First-principles data

amorphous InGaZnO4 (a-InGaZnO4), In atom (bonded to 6 O; 3.64 Å from the defect) at an O vacancy (charge 0; the missing O was bonded to 1 In, 1 Ga and 1 Zn; nearest metals Ga at 1.7 Å, Zn at 1.8 Å, In at 2.4 Å, Zn at 3.2 Å and In at 3.4 Å) by HSE06 on r²SCAN geometries (remark: such values missed their lab check, which had only other elements; a learned potential made the glass) → ¹¹⁵In quadrupole coupling C_Q (eQV_zz/h) -127 MHz